Calculated properties

Q: What does DFT-HSE06 give for a neutral arsenic self-interstitial (Asᵢ) in cubic ordered InSb₀.₇₅As₀.₂₅ (P4̄3m) (32-atom supercell)?
A: The net spin magnetization integrated over the cell is 3 Bohr magnetons and the maximum local spin moment is 0.215 Bohr magnetons.

Task: estimate the DFT (LDA) result for a sheet of VPBr (P63mc) (1 layer).
Answer: near-Fermi-level density of states (DOS, window half-width ≈ 0.2 eV) 1.045 states/eV per atom and maximum local spin moment 0.045 Bohr magnetons

Task: estimate the PET-OMat-S (machine-learned potential) result for a substitutional bismuth impurity at the germanium site (Bi_{Ge}) (6-fold site) in orthorhombic Ge₂SiN₄ (Imma) (1/8 substitution).
Answer: substitution energy 5.00 eV

Task: estimate the PBE+D3(BJ) result for a substitutional germanium impurity at the antimony site (Ge_{Sb}) in rhombohedral BiSbSeTe₂ (R3m) (14.3% Ge-doped).
Answer: a-axis lattice constant 4.219 Å, unit-cell parameter c 29.59 Å, doped-site bond distance d_avg, averaged over the 6 nearest neighbours 2.989 Å and relative change in volume per atom -0.855 %